Within ωB97X-D3(BJ), the reactant complex (RC) for the ligand-exchange reaction SiHCl3 + AlI3 → SiHCl2I + AlClI2 in the gas phase (2S+1 = 1) is found to have a ΔS with respect to the free reactants at 298 K and 1 bar of -155.1 J/(mol K) and a Hirshfeld fragment charge (first reactant) of 0.20 e.

Within transition-state theory on optB88-vdW//r²SCAN+rVV10 (no better than guessing on published processes), the initial uptake of HfCl4 after the inhibitor iodoethane (100 Pa; a layer with a one-molecule gap in each cell wherever it stays) on bare Ru(0001) surface relative to amorphous HfO2 with 6.7 OH nm⁻² (P_prec = 10 Pa) (remark: r2SCAN+rVV10 missed its lab check on sticking probabilities; first steps on ideal surfaces, not a film's selectivity; one patch of a glass that a learned potential made; this approach missed its lab check on selectivity; uptake on HfO2 may be too high; uptake on Ru(0001) may be too high) is found to have a log10 of the ratio of the uptake rate on Ru(0001) to that on HfO2 at 150 °C of 0.0 and a log10 of the ratio of the uptake rate on Ru(0001) to that on HfO2 at 250 °C of 0.0.

aqueous-phase [Ga(OH)4]− (tetrahedral geometry, singlet state) was studied in ωB97M-V/SMD//B3LYP-D4 with no outer waters, where its E(HOMO) equals -10.338 eV, its ε_LUMO (orbital may be diffuse) equals 0.586 eV, its implicit solvation energy equals -301.9 kJ/mol and its dipole moment (origin at the center of mass) equals 0.05 D.

Solute Li atoms in TiSi2 in Fddd (rich conditions defined by equilibrium with the elemental solids or by vacancy formation energies falling to zero, other intermetallic or compound phases disregarded) was studied in r2SCAN meta-GGA (remark: this method missed its lab check), where its equilibrium E_a for Si-vacancy-assisted diffusion from the ground-state site, Ti-rich equals 2.30 eV and its activation energy for Si-vacancy-mediated diffusion at equilibrium under Si-rich conditions, referenced to the most stable site equals 3.37 eV.

Within PBEsol ΔSCF on r²SCAN+rVV10 geometries, a Mo atom (in Cl4Mo; bonded to 4 Cl, and to N of the surface) of the adsorbed product of the step MoCl5 → MoCl4* + Cl* on bare TiN(100) (coverage 0.86 per nm²) (remark: not checked against measurements; the product may have lower forms; about the mean of a spin-split line; less sure for a transition metal in a compound) is found to have a vacuum-referenced Mo 3d5/2 binding-energy shift from Mo bonded to 6 C in gas-phase molybdenum hexacarbonyl (using the adsorbate-free surface's work function) of -3.70 eV.

the reaction SiI3CH3* → SiI2CH3* + I* on Si-terminated Mo3Si(110) was studied in RPBE//rev-vdW-DF2, where its barrier height from the adsorbed reactant to the transition state equals 0.04 eV and its apparent activation energy relative to the gas-phase reactant equals -0.47 eV.

Within r²SCAN on r²SCAN+rVV10 geometries, intact adsorbed MeOH on amorphous InGaZnO4 with 6.9 OH per nm² (coverage 0.86 per nm²) (remark: one small patch, and a learned potential made the glass; the surface is metastable, as it has a lower form; at best metastable, as a reacted form is lower) is found to have a vacuum level (VL) shift due to the adsorbate, referenced to the adsorbate-free surface of -0.38 eV.

Si_Ga in zinc-blende GaSb in F-43m (charge +1, defect conc. 1E20 cm-3, w/o free-carrier scattering) was studied in HSE06 (partly with r²SCAN force constants) + T-matrix and Boltzmann transport (remark: the same calculation in r2SCAN missed its lab check on dopants that give free carriers), where its average mass-only phonon-defect scattering rate at 0.5 THz equals 0.0058 ns⁻¹, its average mass-only phonon-defect scattering rate at 1 THz equals 0.12 ns⁻¹, its average mass-only phonon-defect scattering rate at 1.5 THz equals 1.4 ns⁻¹, its average mass-only phonon-defect scattering rate at 2 THz equals 8.3 ns⁻¹ and its average mass-only phonon-defect scattering rate at 3 THz equals 5.7 ns⁻¹.

Within HISS, C on O's site with added F near the interface of amorphous SiO2 on amorphous InGaZnO4 (model 2) (2.0 Å into the amorphous InGaZnO4 from interface 1) (remark: one site in one model; a nearby site is lower; a lower state of another sort isn't counted; includes a wider rearrangement of the stack; not checked against measurements) is found to have an E_bind of F (isolated-atom reference, positive = stable against loss of the atom), same charge +2 with and without the atom of 3.55 eV.

Within rev-vdW-DF2, the reaction CCN* → CN* + C* on Al-terminated RuAl(100) (remark: not checked against measurements) is found to have a ΔE_r (each adsorbed species calculated separately) of 0.82 eV.

Within r²SCAN+rVV10, NH3 adsorbed on W(110), with half a layer of O in threefold hollows (2×1) (coverage 0.88 per nm², intact) (remark: not checked against measurements) is found to have an E_ads (negative for stable adsorption) of -1.20 eV.

Within rev-vdW-DF2 on r²SCAN+rVV10 geometries, one Ne atom in SiO2 in the amorphous state (energetically preferred site in one glass model, centered 3.07 Å from the nearest atom of the unperturbed network, closest approach Ne–O at 3.09 Å) (remark: not checked against measurements; a learned potential made the glass) is found to have a dissolution energy (referenced to the free gas, negative if favorable) of -0.10 eV.

CH2CNHCH_ads on cobalt (0001) was studied in rev-vdW-DF2, where its shortest adsorbate-to-substrate C–Co bond distance equals 1.90 Å, its shortest adsorbate-to-substrate N–Co bond distance equals 2.12 Å, its longest carbon-hydrogen bond length in the adsorbate equals 1.11 Å, its d_C–N of the adsorbed species equals 1.41 Å, its d_N–H of the adsorbed species equals 1.03 Å and its d(C–C) in the adsorbate equals 1.42 Å.

Within HSE06 on r²SCAN+rVV10 geometries, a slab model of the tetragonal Hf0.5Zr0.5O2 (101) surface (P42/nmc, free-standing, 3 cation layers) (top and bottom each with 4 replacement(s) of one O by 2 F per 45 Å² cell, alternating atomic layers of Hf and Zr, (hkl) in the 3.6 × 3.6 × 5.2 Å setting) (remark: not checked against measurements; the film left that phase as it relaxed, and what it became depends on the search; the phase may yet survive in DFT) is found to have a surface excess energy per unit area, averaged over the top and bottom surfaces and referenced to the crystal and free HF and H2O at 0 K of -0.904 J/m², a total energy referenced to the monoclinic (P21/c) bulk crystal and isolated HF and H2O at T = 0 K of -299.3 meV per cation, a ΔE_rxn per O exchanged for 2 F (clean-slab reference, HF consumed, H2O formed, negative if favored) of -1.458 eV and an absolute difference in E_vac between the top and bottom surfaces of 0.97 eV.

Within r²SCAN + spin-orbit coupling + Boltzmann transport with a constant mean free path, Ca2Pd2Ga in C2/c (r2SCAN structure, axes b < c < a) (remark: the same calculation in r2SCAN missed its lab check; the mean Hall coefficient's sign depends on the scattering that is assumed; so anisotropic that a polycrystal's value can lie far from the mean) is found to have an orientationally averaged weak-field ordinary Hall coefficient at 295 K of 6.04 ×10⁻¹⁰ m³/C.

Within r²SCAN on r²SCAN+rVV10 geometries, one He atom in Zr2Al2O7 in the amorphous state (passing through a ring of 2 Al, 2 Zr and 4 O at one periodic cell's bottleneck, centred 1.61 Å from the nearest atom of the undisturbed structure, closest contact 2.04 Å between He of the gas and O of the glass) (remark: not checked against measurements; a learned potential made the glass; bonds of the glass change) is found to have a percolation barrier for permeation through the glass, measured from the free gas of 2.14 eV and an overall diffusion barrier along the optimal minimum-energy path (MEP) through the glass, referenced to the lowest-energy site of 1.97 eV.

Within HSE06 hybrid DFT, Hg_Ge in alpha-Ge (total spin moment of 1 μB in the -1 charge state and 0 μB in the -2 charge state) (remark: the carrier changes its orbital on the way; such barriers missed their lab check, and real ones can be far lower) is found to have an electron capture barrier E_b (classical, CCD, initial charge state q = -1) of 0.45 eV, a Marcus barrier for electron capture in charge state -1 of 0.89 eV and a Marcus barrier for valence-band hole capture by the -2 charge state of 0.37 eV.

Ga_i in β-Ga2O3 in C2/m (minimum-energy configuration at every charge state) was studied in HSE06 hybrid DFT (remark: not checked against measurements), where its relaxation volume for q = +1, E_F at the VBM equals 19.6 Å3, its ΔV_rel (q = +1, E_F = E_C) equals 27.0 Å3, its strain derivative of the defect formation energy, dE_f/dε, for biaxial tension in the (001) plane, q = +1, E_F at the VBM equals -314 meV/% and its ∂E_form/∂ε for [100] uniaxial loading with free lateral relaxation, tensile strain positive, charge +1, Fermi energy at the VBM equals -108 meV/%.

Within HISS + one-dimensional multiphonon theory with HSE06 coupling, Te_O in monoclinic ZrO2 (O site type: 3 × Zr at mean 2.09 Å, spin polarization 1 μB at q = +1 and 0 μB at q = 0) (remark: it has rearranged away from the named sites; one charge is never the lowest (negative U); other routes probably dominate; such values missed their lab check badly, and real capture can be far faster) is found to have a direct NMP electron capture cross section, 300 K, charge state +1 of 9.7e-21 cm².

Within r2SCAN meta-GGA, InGaZnO4 (R3m) with Hf on 11.1% of the In sites (1.4×10²¹ cm⁻³) (crystal with Ga and Zn in separate layers, periodic array of neutral dopants, at the undoped r2SCAN lattice, site symmetry m, no spin-orbit coupling) (remark: not checked against measurements; another form is close in energy, and other methods may prefer it) is found to have a root-mean-square matrix element for electron scattering by dopants, multiplied by the cell volume, at wavevector transfer 0.73 Å⁻¹ and 1.51 eV from the band edge of 37 eV Å³.

the aqueous cleavage of the Si-N bond of Si(NHSiH3)2F-NHSiH3 (a cluster model of silicon nitride) by water (helped by NH4⁺) (with 3 extra explicit water molecules and 1 M etchant, via an associative route) was studied in r²SCAN-D4/SMD//B3LYP-D4 (remark: this method missed its lab check; ωB97M-V's Si-N barriers are far below those from measured etch rates), where its Gibbs free energy barrier at 25 °C (largest rise from the reactants or any preceding minimum) equals 61.7 kJ/mol and its log10 of the reaction rate per bond in 1/s from the Eyring equation at 25 °C with 1 M etchant equals 2.0.

gaseous Fe(acac)2 (acac: acetylacetonato) was studied in PBE0-D3(BJ), where its dipole moment of the molecule, μ equals 0.00 D, its HOMO eigenvalue equals -5.48 eV, its calculated HOMO/LUMO gap, ΔE_H-L equals 4.32 eV, its E_ZPE equals 592.1 kJ/mol, its standard molar entropy at 298 K equals 568 J/(mol K) and its harmonic vibrational frequency of the most intense IR band equals 1629 cm^-1.

Within RPBE//rev-vdW-DF2, CHNH(ads) → CNH(ads) + H(ads) on hexagonal MoSi2(10-11) (Si termination) is found to have a barrier height from the adsorbed reactant to the transition state of 1.34 eV.

The Si_Al–H_i complex in alpha-Al2O3 in R-3c (charge +1, spin 1/2, about C1 symmetry, nucleus: O with 1 Si at 1.84 Å, 3 Al at 1.91 to 2.01 Å and 1 H at 2.06 Å, 2.06 Å from the atom with the most spin) was studied in PBEsol on HSE06 geometries (remark: this charge is never the stable one; the sign means little, as η is near 1), where its eQV_zz/h at the ¹⁷O nucleus equals 2.78 MHz.